Relaxed structures from a DFT study of the gas-phase protolysis Rh(CH3O)2Cl + CH3OH → Rh(CH3O)3 + HCl

They can include metastable forms and fragments. Learned potentials proposed many of the starting structures.

A free molecule (2 C, 1 Cl, 6 H, 2 O and 1 Rh atoms, singlet), relaxed in ωB97X-D3(BJ):
12
pbc="F F F"
Rh -0.449 -0.962 0.895
C -0.144 -1.243 -1.888
H -1.16 -0.856 -2.06
H 0.582 -0.416 -1.969
H 0.099 -2.003 -2.647
O -0.051 -1.87 -0.617
C 0.706 1.525 1.519
H 1.335 2.006 2.285
H 1.204 1.622 0.539
H -0.277 2.019 1.481
O 0.571 0.158 1.88
Cl -2.415 0.021 0.582

A free molecule (2 C, 1 Cl, 6 H, 2 O and 1 Rh atoms, triplet), relaxed in ωB97X-D3(BJ):
12
pbc="F F F"
Rh 0.007 -0.349 0.223
C -0.911 -1.597 -2.274
H -1.976 -1.568 -1.987
H -0.69 -0.716 -2.9
H -0.717 -2.517 -2.848
O -0.084 -1.589 -1.129
C 0.916 1.403 2.393
H 0.775 1.502 3.481
H 1.983 1.216 2.182
H 0.618 2.341 1.894
O 0.117 0.338 1.923
Cl -0.039 1.534 -0.959

A free molecule (3 C, 9 H, 3 O and 1 Rh atoms, triplet), relaxed in ωB97X-D3(BJ):
16
pbc="F F F"
Rh -0.947 -0.459 -0.128
C 0.58 -2.965 -0.293
H 0.523 -3.917 -0.847
H 1.428 -2.37 -0.677
H 0.762 -3.191 0.774
O -0.626 -2.259 -0.453
C 1.449 0.751 0.668
H 0.839 1.532 1.156
H 2.384 1.21 0.305
H 1.705 -0.015 1.423
O 0.784 0.18 -0.444
C -1.77 2.344 -0.321
H -2.27 3.114 0.29
H -2.258 2.313 -1.312
H -0.713 2.634 -0.468
O -1.869 1.098 0.328

The reactants' complex (3 C, 1 Cl, 10 H, 3 O and 1 Rh atoms, singlet), relaxed in ωB97X-D3(BJ):
18
pbc="F F F"
Rh -0.534 -0.617 0.263
C 0.234 -2.191 -2.044
H -0.41 -1.678 -2.777
H 1.232 -1.716 -2.067
H 0.342 -3.25 -2.333
O -0.323 -2.151 -0.748
C 2.186 0.058 0.277
H 3.041 0.338 0.917
H 2.422 -0.903 -0.214
H 2.052 0.833 -0.498
O 1.05 -0.047 1.106
Cl -1.043 0.777 -1.408
C -2.024 1.949 1.489
H -2.956 1.558 1.062
H -2.24 2.476 2.431
H -1.559 2.629 0.761
O -1.179 0.822 1.759
H -0.289 1.113 2.023
